Computed values

According to r2SCAN+rVV10, the (100) face of Cs2ZnBr4 in Pnma, No. 62 (terminated by Br over Cs) has a filled surface-state position with respect to the VB maximum of 0.26 eV and a mean in-plane tensile surface stress of 0.2 N/m.

At the DFT-r2SCAN level, the (100) surface of BiMg2VO6 in Pnma (ending in O over O and V) shows a filled surface-state position with respect to the VB maximum of 0.63 eV and a mean in-plane tensile surface stress of -0.7 N/m.

At the DFT-r2SCAN level, the (10-1) face of Ca3Al2TiO8 in P2_1, No. 4 (terminated by CaAl over O) shows a filled surface-state position with respect to the VB maximum of 0.52 eV, an energy of the lowest unoccupied surface state below the CBM of 0.11 eV and a mean in-plane tensile surface stress of -1.8 N/m.

At the DFT-r2SCAN level, the (011) surface of CsReO4 in Pnma (ending in half a plane of O over Re, half a plane of O and O) shows a filled surface-state position with respect to the VB maximum of 0.48 eV and a mean in-plane tensile surface stress of 0.0 N/m.

According to r2SCAN+rVV10, the (001) surface of CuHgSCl in Pmma (ending in Cl over Cu2Hg) has a filled surface-state position with respect to the VB maximum of 0.27 eV and a mean in-plane tensile surface stress of 0.5 N/m.

According to DFT-r2SCAN, the (11-1) face of PrSc3(BO3)4 in C2/c, No. 15 (terminated by 3 O over ScO) (remark: 4f levels left out) has a filled surface-state position with respect to the VB maximum of 0.57 eV, an energy of the lowest unoccupied surface state below the CBM of 0.10 eV and a mean in-plane tensile surface stress of 1.4 N/m.

At the r2SCAN+rVV10 level, the (0001) face of CuAu3Te2 in R-3m, No. 166 (terminated by half a layer of Cu over Te) shows a filled surface-state position with respect to the VB maximum of 0.11 eV and a mean in-plane tensile surface stress of 0.3 N/m.

At the r2SCAN+U level, the (10-10) face of MgZnMnF6 in P-31c, No. 163 (terminated by ZnF2 (out of MgZnF4) over MgF2 (out of MgZnF4) and Mn2F4) shows a filled surface-state position with respect to the VB maximum of 0.12 eV, an energy of the lowest unoccupied surface state below the CBM of 0.20 eV and a mean in-plane tensile surface stress of -0.1 N/m.

According to DFT-r2SCAN, the (110) face of sellaite (MgF2) (terminated by F over Mg2F2) has a filled surface-state position with respect to the VB maximum of 0.97 eV, an energy of the lowest unoccupied surface state below the CBM of 0.13 eV and a mean in-plane tensile surface stress of 0.6 N/m.

According to DFT-r2SCAN, the (001) face of Sr2Mg(BO3)2 in C2/m, No. 12 (terminated by Sr over 2 O) has a filled surface-state position with respect to the VB maximum of 0.19 eV and a mean in-plane tensile surface stress of 0.1 N/m.

At the DFT-r2SCAN level, the (10-12) face of AgInMo2O8 in P-3m1, No. 164 (terminated by O (out of MoO4) over MoO3 (out of MoO4) and AgIn) shows a filled surface-state position with respect to the VB maximum of 0.33 eV and a mean in-plane tensile surface stress of 0.7 N/m.

At the r2SCAN+rVV10 level, the (010) face of K2PdSe2 in Immm, No. 71 (terminated by Se over K2Pd) shows a filled surface-state position with respect to the VB maximum of 0.80 eV and a mean in-plane tensile surface stress of -0.3 N/m.

At the DFT-r2SCAN level, the (010) surface of CaMg2F6 in C2/m (ending in CaMg2F6 over CaMg2F6) shows a filled surface-state position with respect to the VB maximum of 0.74 eV, an energy of the lowest unoccupied surface state below the CBM of 0.24 eV and a mean in-plane tensile surface stress of 0.8 N/m.

According to DFT-r2SCAN, the (100) face of LiZn(SO4)F in Pnma, No. 62 (terminated by O over ZnSO2) has a filled surface-state position with respect to the VB maximum of 0.17 eV, an energy of the lowest unoccupied surface state below the CBM of 0.51 eV and a mean in-plane tensile surface stress of 0.4 N/m.

At the DFT-r2SCAN level, the (11-3) surface of CeHf7O16 in P-1 (ending in 4 O over 4 O and 3 O) shows a filled surface-state position with respect to the VB maximum of 0.36 eV and a mean in-plane tensile surface stress of 3.5 N/m.

At the r2SCAN+U level, the (100) face of LiMnVF6 in P4_2nm, No. 102 (terminated by 3 F over LiMnV) shows a filled surface-state position with respect to the VB maximum of 0.10 eV and a mean in-plane tensile surface stress of 0.1 N/m.

According to r2SCAN+U, the (10-10) face of 6H-Ba3Cr2WO9 in P6_3/mmc, No. 194 (terminated by 2 O over Ba2Cr2O2) has a filled surface-state position with respect to the VB maximum of 0.48 eV and a mean in-plane tensile surface stress of 0.0 N/m.

According to DFT-r2SCAN, the (010) surface of calciborite (CaB2O4) in Pccn (ending in O over Ca) has a filled surface-state position with respect to the VB maximum of 0.13 eV and a mean in-plane tensile surface stress of 0.7 N/m.

According to DFT-r2SCAN, the (101) face of Sr-hardystonite (Sr2ZnSi2O7) (terminated by O (out of SiO3) over Sr, SiO2 (out of SiO3) and ZnO) has a filled surface-state position with respect to the VB maximum of 0.33 eV, an energy of the lowest unoccupied surface state below the CBM of 0.11 eV and a mean in-plane tensile surface stress of 0.1 N/m.

At the DFT-r2SCAN level, the (110) surface of MgZnZrO4 in Imma (ending in half a plane of Zn over MgZrO4) shows a filled surface-state position with respect to the VB maximum of 0.29 eV and a mean in-plane tensile surface stress of -0.5 N/m.

According to r2SCAN+U, the (01-18) face of calcite-type VBO3 (terminated by O over VBO) has a filled surface-state position with respect to the VB maximum of 0.17 eV and a mean in-plane tensile surface stress of 0.1 N/m.

According to r2SCAN+U, the (010) surface of Y2CoRuO6 in P21/c (ending in half a plane of O over half a plane of O and Y) has a filled surface-state position with respect to the VB maximum of 0.35 eV and a mean in-plane tensile surface stress of -0.4 N/m.

According to DFT-r2SCAN, the (001) face of SrEr2O4 in Pnma, No. 62 (terminated by O over O and Sr) (remark: 4f levels left out) has a filled surface-state position with respect to the VB maximum of 0.27 eV, an energy of the lowest unoccupied surface state below the CBM of 0.55 eV and a mean in-plane tensile surface stress of -0.3 N/m.

According to DFT-r2SCAN, the (31-1) surface of Ca2Zr3O8 in C2/m (ending in O over O and ZrO) has a filled surface-state position with respect to the VB maximum of 0.38 eV and a mean in-plane tensile surface stress of 0.9 N/m.

According to r2SCAN+U, the (100) face of quadruple perovskite YCu3Fe4O12 in Im-3, No. 204 (terminated by half a layer of Fe over 2 O) has a filled surface-state position with respect to the VB maximum of 0.50 eV and a mean in-plane tensile surface stress of 0.1 N/m.

According to DFT-r2SCAN, the (11-20) face of Ba2EuTaO6 in R-3, No. 148 (terminated by half a layer of O over O) has a filled surface-state position with respect to the VB maximum of 0.43 eV and a mean in-plane tensile surface stress of -0.2 N/m.

At the DFT-r2SCAN level, the (213) face of DyPS4 in I4_1/acd, No. 142 (terminated by S (out of PS) over 2 S, S, 2 S, 2 Dy, P (out of PS) and P3S3) (remark: 4f levels left out) shows a filled surface-state position with respect to the VB maximum of 0.17 eV and a mean in-plane tensile surface stress of 0.0 N/m.

According to DFT-r2SCAN, the (100) surface of ThPtSn in F-43m (ending in half a plane of Pt over ThSn) has a filled surface-state position with respect to the VB maximum of 0.55 eV, an energy of the lowest unoccupied surface state below the CBM of 0.17 eV and a mean in-plane tensile surface stress of 0.4 N/m.

According to DFT-r2SCAN, the (001) face of Na(H3PO4)(H2PO4) in P2_1/c, No. 14 (terminated by H (out of HO2) over O (out of PO), H, O, P (out of PO), 2 O (out of HO2) and HO2) has a filled surface-state position with respect to the VB maximum of 0.25 eV and a mean in-plane tensile surface stress of -0.1 N/m.

According to DFT-r2SCAN, the (01-12) face of 12R-Cs2NaAlF6 (terminated by Cs over F) has a filled surface-state position with respect to the VB maximum of 0.16 eV and a mean in-plane tensile surface stress of 0.3 N/m.

According to DFT-r2SCAN, the (010) face of orthorhombic BeSiN2 (terminated by BeSiN2 over BeSiN2) has a filled surface-state position with respect to the VB maximum of 0.43 eV, an energy of the lowest unoccupied surface state below the CBM of 1.17 eV and a mean in-plane tensile surface stress of -1.1 N/m.

At the DFT-r2SCAN level, the (110) face of pyrochlore Sc2Si2O7 in Fd-3m, No. 227 (terminated by half a layer of ScSi over 2 O) shows a filled surface-state position with respect to the VB maximum of 0.46 eV and a mean in-plane tensile surface stress of 3.3 N/m.